Calculations on Pr(Tm) in TmCsS2 in R-3m (under the most favorable growth conditions for the defect) with r2SCAN+rVV10 with HSE06 band edges yield a defect formation energy at mid-gap of 0.15 eV.

With r2SCAN+rVV10 with HSE06 band edges, we obtain for V(H) in C11H10O3 in P21 (Wyckoff position 2a at (0.08, 0.06, 0.48), chemical potentials set by the host's decomposition phases) (remark: further charges may be stable) a defect formation energy at mid-gap of 1.79 eV.

With r2SCAN+rVV10 with HSE06 band edges, we obtain for Ga(Ge) in low-temperature germanium(IV) sulfide in Fdd2 (Wyck. 8a, frac. coords. 0 0 0, most defect-favoring growth limit) (remark: further charges may be stable) a defect formation energy at mid-gap of 0.37 eV.

With r2SCAN with HSE06 band edges, we obtain for Fe(Sn) in WSnCu6Se8 in F-43m (under the most favorable growth conditions for the defect) (remark: further charges may be stable) a defect formation energy at mid-gap of 0.27 eV.

With r2SCAN+rVV10 with HSE06 band edges, we obtain for Ge vacancy in ZnInGeAs3 in Cm (in the growth that favours it most) a defect formation energy at mid-gap of 1.84 eV.

With r2SCAN with HSE06 band edges, we obtain for N(Se) in Sn3Zn3Cu6Se4S8 in Cm (Wyck. 2a, frac. coords. 0.22 0 0.42, most defect-favoring growth limit) a defect formation energy at mid-gap of 2.69 eV.

Calculations on N(O) in ilmenite-type SnTiO3 (under the most favorable growth conditions for the defect) with r2SCAN+rVV10 with HSE06 band edges yield a defect formation energy at mid-gap of 1.27 eV.

With r2SCAN with HSE06 band edges, we obtain for Zr(Nd) in Mo4Nd2TlLiO16 in C2/c (under the most favorable growth conditions for the defect) (remark: further charges may be stable) a defect formation energy at mid-gap of 0.76 eV.